DFT results

We ran r²SCAN on MgIrZnSi [P-6m2] and found that its total DOS at the Fermi energy calculated with SOC is 0.17 per eV per atom and its atomisation energy per atom including spin-orbit effects is 4.12 eV atom⁻¹.